Task: estimate the HSE06 result for the Mg(Al)-Mg(Al) complex in corundum (Al2O3) (charge -1, spin 1/2, about C1 symmetry, nucleus: Al with 6 O at 1.83 to 1.95 Å, 1.95 Å from the atom with the most spin) (remark: the isotropic part lacks core polarization).
Answer: smallest-magnitude principal value of the ²⁷Al hyperfine tensor -12.0 MHz, ²⁷Al principal hyperfine constant A_ii (middle in magnitude) -14.8 MHz and largest-magnitude principal component of A(²⁷Al) -15.0 MHz

Q: What does HSE06 give for the Zr(Al)-Mg(Al) complex in wurtzite AlN (charge -1, spin 1/2, about Cs symmetry, nucleus: Al with 4 N at 1.84 to 1.90 Å, 3.25 Å from the atom with the most spin, mean of 2 alike) (remark: the isotropic part lacks core polarization)?
A: The smallest-magnitude principal value of the ²⁷Al hyperfine tensor is 12.8 MHz, the ²⁷Al principal hyperfine constant A_ii (middle in magnitude) is 13.6 MHz and the largest-magnitude principal component of A(²⁷Al) is 16.8 MHz.